Calculated properties

| crystal | symmetry | method | remark | mixing energy relative to MgZn$_3$S$_2$Te$_2$ and HgZn$_3$S$_2$Te$_2$ in the R3m structure [meV atom⁻¹] |
|---|---|---|---|---|
| MgHgZn$_6$S$_4$Te$_4$ | Pm | HSE06 | doubtful: it includes the strain energy of another functional's geometry | -1.708 |